First-principles data

HfZrO4 (P-1), Rh on Zr's site, an ordered alloy; r2SCAN meta-GGA (remark: this charge state isn't settled); shortest Rh–O bond length, q = +4: 1.88 Å; distance of the Rh atom from the lattice site, charge +4: 0.45 Å
non-crystalline In-Ga oxide of metal composition In:Ga = 1:5, Ga atom (bonded to 4 O; to 5 O without the defect; 2.06 Å from the defect) at an O vacancy (charge +2; the missing O was bonded to 3 Ga; nearest metals Ga at 2.1 Å, Ga at 2.4 Å, Ga at 3.0 Å, Ga at 3.1 Å and Ga at 3.6 Å); r2SCAN meta-GGA (remark: such values missed their lab check; a learned potential made the glass; includes a lasting rearrangement of the glass); gallium-71 quadrupolar coupling C_Q: -24.8 MHz; EFG asymmetry parameter η: 0.85